Computed values

aminated m-HfO₂(001) (3.8 μ-NH₂ nm⁻², 3.8 μ-OH nm⁻²), C atom (bonded to 3 H and C; C-C 1.48 Å) of intact adsorbed acetylacetone (enol), adsorption density 0.95 nm⁻² / r2SCAN ΔSCF on r2SCAN+rVV10 geometries (remark: its lab check passed, but had no case like this; the surface is metastable, as it has a lower form; at best metastable, as a reacted form is lower) / binding energy Eb of the carbon 1s level with respect to the vacuum level of the surface without adsorbates (calibrated to one measured line): 291.03 eV
uncovered (110) face of tungsten, C atom (bonded to H and 2 C, and to 2 W of the surface; C-C 1.44 to 1.46 Å, C-surface W 2.54 to 2.62 Å) of intact adsorbed benzotriazole, adsorption density 0.88 nm⁻² / RPBE ΔSCF on r2SCAN+rVV10 geometries (remark: its lab check passed, but had no case like this) / C 1s binding energy (referenced to the Fermi level, calibrated to one measured line): 284.58 eV
hydroxylated α-Al₂O₃ (0001) facet with bridge-bonded OH at a surface concentration of 15.3/nm², C atom (in a molecule with no bond to the surface; bonded to 2 C and S) of intact adsorbed PhSH, adsorption density 0.73 nm⁻² / HSE06 ΔSCF on r2SCAN+rVV10 geometries (remark: its lab check passed, but had no case like this) / binding energy Eb of the carbon 1s level with respect to the vacuum level of the surface without adsorbates (calibrated to one measured line): 290.11 eV
hydroxylated h-La₂O₃(0001) with 10.0 OH nm⁻², C atom (in C6H19N3OTa; bonded to 3 H and N; one of 6 alike) of the adsorbed product of the step O-Ta(NMe2)4* + H2O → O-Ta(NMe2)3(OH)* + HNMe2 (earlier: Ta(NMe2)5 binds at O-H and loses NMe2 as HNMe2), adsorption density 0.83 nm⁻² / HSE06 ΔSCF on r2SCAN+rVV10 geometries (remark: its lab check passed, but had no case like this; one of several forms of this termination; the surface is metastable, as it has a lower form; the product may have lower forms; a little less sure, as it converged slowly) / binding energy Eb of the carbon 1s level with respect to the vacuum level of the surface without adsorbates (calibrated to one measured line): 289.22 eV
uncovered (111) face of platinum, C atom (in C5H16NSi2; bonded to 3 H and Si; one of 5 alike) of reacted SiMe3(NHSiMe3) (split into C5H16NSi2 (on Pt) and CH3 (on Pt)), adsorption density 0.94 nm⁻² / RPBE ΔSCF on r2SCAN+rVV10 geometries (remark: its lab check passed, but had no case like this; other products may be lower) / C 1s binding energy (referenced to the Fermi level, calibrated to one measured line): 283.64 eV
adsorbate-free β-Si₃N₄(0001), C atom (bonded to 3 H and C; C-C 1.53 Å) of intact adsorbed GaEt3, adsorption density 0.67 nm⁻² / HSE06 ΔSCF on r2SCAN+rVV10 geometries (remark: its lab check passed, but had no case like this; the surface is metastable, as it has a lower form; partly dissociated, with a bond stretched by over 18%; at best metastable, as a reacted form is lower) / binding energy Eb of the carbon 1s level with respect to the vacuum level of the surface without adsorbates (calibrated to one measured line): 290.70 eV
bare GaAs(110) surface, C atom (in C2H6Al; bonded to 3 H and Al; C-Al 1.95 Å) of the adsorbed product of the step AlMe3 → AlMe2* + Me*, adsorption density 0.74 nm⁻² / PBEsol ΔSCF on r2SCAN+rVV10 geometries (remark: its lab check passed, but had no case like this; the product may have lower forms) / binding energy Eb of the carbon 1s level with respect to the vacuum level of the surface without adsorbates (calibrated to one measured line): 288.38 eV
uncovered (0001) face of cobalt, C atom (bonded to 2 C and S, and to Co of the surface) of intact adsorbed PhSH, adsorption density 1.19 nm⁻² / r2SCAN ΔSCF on r2SCAN+rVV10 geometries (remark: its lab check passed, but had no case like this; at best metastable, as a reacted form is lower) / C 1s binding energy (referenced to the Fermi level, calibrated to one measured line): 284.82 eV
bare TiN(100) surface, C atom (in C6H18N3Sn; bonded to 3 H and N; one of 6 alike) of the adsorbed product of the step Sn(NMe2)4 → Sn(NMe2)3* + NMe2*, adsorption density 0.86 nm⁻² / r2SCAN ΔSCF on r2SCAN+rVV10 geometries (remark: its lab check passed, but had no case like this; the product may have lower forms; the hole is probably overscreened in this small cell) / C 1s binding energy (referenced to the Fermi level, calibrated to one measured line): 286.36 eV
amorphous Ta2O5 with 4.7 OH per nm², C atom (in C3H7AlO; bonded to H, O and 2 C) of the adsorbed product of the step O-H* + O-AlMe(OiPr)* → (O)2Al(OiPr)* + CH4 (earlier: AlMe2(OiPr) monomer binds at O-H and loses Me as CH4), coverage 0.79 per nm² / r2SCAN ΔSCF on r2SCAN+rVV10 geometries (remark: its lab check passed, but had no case like this; one small patch, and a learned potential made the glass; the surface is metastable, as it has a lower form; the product may have lower forms) / binding energy Eb of the carbon 1s level with respect to the vacuum level of the surface without adsorbates (calibrated to one measured line): 291.15 eV
bare AlN(101̄0) surface, C atom (in C5H2F5O2; bonded to 3 F and C) of reacted hexafluoroacetylacetone (enol) (split into C5H2F5O2 (on Al and N) and F (on Al)), adsorption density 1.08 nm⁻² / r2SCAN ΔSCF on r2SCAN+rVV10 geometries (remark: its lab check passed, but had no case like this; other products may be lower; less sure, as electrons probably drifted into a level that the hole pulls down) / binding energy Eb of the carbon 1s level with respect to the vacuum level of the surface without adsorbates (calibrated to one measured line): 297.28 eV
bare Mo(110), C atom (bonded to N and 3 C; one of 2 alike) of intact adsorbed W(NtBu)2(NMe2)2, coverage 0.65 per nm² / r2SCAN ΔSCF on r2SCAN+rVV10 geometries (remark: its lab check passed, but had no case like this; partly dissociated, with a bond stretched by over 18%; at best metastable, as a reacted form is lower) / C 1s binding energy (referenced to the Fermi level, calibrated to one measured line): 285.94 eV
Si(111), with one OH on each top Si atom, C atom (in C2H6In; bonded to 3 H and In; one of 2 alike) of reacted InMe3 (split into C2H7InO (with OH from the slab, with no bond to the surface) and CH3 (on Si)), coverage 0.87 per nm² / PBEsol ΔSCF on r2SCAN+rVV10 geometries (remark: its lab check passed, but had no case like this; an idealized termination; other products may be lower) / binding energy Eb of the carbon 1s level with respect to the vacuum level of the surface without adsorbates (calibrated to one measured line): 289.06 eV
hydroxylated monoclinic ZrO₂(1̄11) surface (4.5 bridging OH/nm²), C atom (bonded to H, 2 C and Ru; one of 5 alike) of intact adsorbed RuCpEt(CO)2, adsorption density 0.75 nm⁻² / PBEsol ΔSCF on r2SCAN+rVV10 geometries (remark: its lab check passed, but had no case like this) / binding energy Eb of the carbon 1s level with respect to the vacuum level of the surface without adsorbates (calibrated to one measured line): 290.44 eV
hydroxylated (0001) surface of wurtzite ZnO with 5.6 bridging OH groups per nm², C atom (in C6H15InN; bonded to 3 H and N; one of 2 alike) of the adsorbed product of the step O-H* + InMe2(dmp) → O-InMe(dmp)* + CH4 (dmp = 3-dimethylaminopropyl), adsorption density 0.92 nm⁻² / r2SCAN ΔSCF on r2SCAN+rVV10 geometries (remark: its lab check passed, but had no case like this; the slab has an unscreened polarization field; the slab's own field lowers the top's lines by roughly 0.2 eV against the substrate's; the product may have lower forms) / binding energy Eb of the carbon 1s level with respect to the vacuum level of the surface without adsorbates (calibrated to one measured line): 289.38 eV
non-passivated (112̄0) surface of 4H-SiC, C atom (bonded to 3 H and Si; one of 3 alike) of intact adsorbed SiMe3(NMe2), adsorption density 0.93 nm⁻² / HSE06 ΔSCF on r2SCAN+rVV10 geometries (remark: its lab check passed, but had no case like this; at best metastable, as a reacted form is lower) / binding energy Eb of the carbon 1s level with respect to the vacuum level of the surface without adsorbates (calibrated to one measured line): 289.96 eV / C 1s chemical shift referenced to the substrate's own C 1s line: 2.06 eV
clean anatase-TiO₂(101) slab, C atom (bonded to H and 2 C) of intact adsorbed acetylacetone (enol), adsorption density 0.86 nm⁻² / PBEsol ΔSCF on r2SCAN+rVV10 geometries / binding energy Eb of the carbon 1s level with respect to the vacuum level of the surface without adsorbates (calibrated to one measured line): 290.45 eV
bare Pd(111), C atom (in C5O5W; bonded to O and W; one of 2 alike) of reacted W(CO)6 (split into C5O5W (on Pd) and CO (on Pd)), coverage 0.95 per nm² / r2SCAN ΔSCF on r2SCAN+rVV10 geometries (remark: its lab check passed, but had no case like this; other products may be lower) / C 1s binding energy (referenced to the Fermi level, calibrated to one measured line): 285.62 eV
uncovered (111) face of rhodium, C atom (bonded to 3 H and N; one of 6 alike) of intact adsorbed Al(NMe2)3, adsorption density 1.01 nm⁻² / RPBE ΔSCF on r2SCAN+rVV10 geometries (remark: its lab check passed, but had no case like this) / C 1s binding energy (referenced to the Fermi level, calibrated to one measured line): 285.33 eV
α-cristobalite SiO₂(101) surface with 4.9 single silanol groups per nm², C atom (in CHO2Ru; bonded to H and 2 O) of the adsorbed product of the step O-Ru(C5H5)* + HCOOH → O-Ru(O2CH)* + CpH (earlier: RuCp2 binds at O-H and loses Cp as CpH), adsorption density 0.61 nm⁻² / PBEsol ΔSCF on r2SCAN+rVV10 geometries (remark: its lab check passed, but had no case like this; the product may have lower forms; less sure, as electrons probably drifted into a level that the hole pulls down) / binding energy Eb of the carbon 1s level with respect to the vacuum level of the surface without adsorbates (calibrated to one measured line): 293.69 eV
bare C54-TiSi2(001), C atom (in C5H5; bonded to H and 2 C, and to Ti of the surface; one of 5 alike) of reacted TiCp(NMe2)3 (split into C6H18N3Ti (on Si and Ti) and C5H5 (on Ti)), coverage 0.64 per nm² / RPBE ΔSCF on r2SCAN+rVV10 geometries (remark: its lab check passed, but had no case like this; the thin slab distorts; the surface is metastable, as it has a lower form; other products may be lower) / C 1s binding energy (referenced to the Fermi level, calibrated to one measured line): 284.43 eV
bare GaN(101̄0) surface, C atom (in C5HF6O2; bonded to H and 2 C) of reacted hexafluoroacetylacetone (enol) (split into C5HF6O2 (on Ga and N) and H (on N)), adsorption density 1.01 nm⁻² / r2SCAN ΔSCF on r2SCAN+rVV10 geometries (remark: its lab check passed, but had no case like this; other products may be lower) / binding energy Eb of the carbon 1s level with respect to the vacuum level of the surface without adsorbates (calibrated to one measured line): 289.37 eV
uncovered (111) face of iridium, C atom (bonded to 3 H and N) of intact adsorbed MeNH2, adsorption density 0.98 nm⁻² / PBEsol ΔSCF on r2SCAN+rVV10 geometries (remark: its lab check passed, but had no case like this) / C 1s binding energy (referenced to the Fermi level, calibrated to one measured line): 285.48 eV
uncovered (111) face of copper, C atom (in C6H14N; bonded to H, N and 2 C; one of 2 alike) of the adsorbed product of the step SiH3(NiPr2) → SiH3* + NiPr2*, adsorption density 1.14 nm⁻² / r2SCAN ΔSCF on r2SCAN+rVV10 geometries (remark: its lab check passed, but had no case like this; the product may have lower forms) / C 1s binding energy (referenced to the Fermi level, calibrated to one measured line): 285.07 eV